BaLa$_2$MnS$_5$ (#140)
functional: r²SCAN
mean Bader charge on barium atoms: 1.54 e
mean Bader charge on lanthanum atoms: 1.91 e
mean Bader charge on manganese atoms: 1.17 e
mean Bader charge on sulfur atoms: -1.30 e

LiSr$_2$Ge$_3$ (#58)
functional: r²SCAN
mean Bader charge on lithium atoms: 0.86 e
mean Bader charge on strontium atoms: 1.35 e
mean Bader charge on germanium atoms: -1.19 e